Calculations on conduction electrons in Bi2Se2S (space group R-3m) with r²SCAN with spin–orbit coupling (remark: The undoped crystal's own electrons and holes change the coefficient by 10 μV/K or more up to 10¹⁸ per cm³ at 300 K, up to 10¹⁹ at 600 K and up to 10¹⁹ at 900 K, and the second set's often at heavier doping and lower temperature too. Those values hang on the gap, and on giving electrons and holes the same relaxation time. r2SCAN usually makes a gap too narrow. HSE06 gives these bands a gap of 0.13 eV) yield a Seebeck coefficient (1e+18 cm⁻³ doping, 300 K) of -150 μV K⁻¹, a Seebeck coefficient (1e+19 cm⁻³ doping, 300 K) of -96 μV K⁻¹ and a Seebeck coefficient (1e+20 cm⁻³ doping, 300 K) of -45 μV K⁻¹.
With r²SCAN+U, we obtain for FeTaO4 (space group P2/c) a formation enthalpy of -2.59 eV per atom.